First-principles data

r²SCAN+rVV10 gives ZrCuSiAs-type LaZnAsO a net magnetic moment μ of 0.00 Bohr magnetons per atom.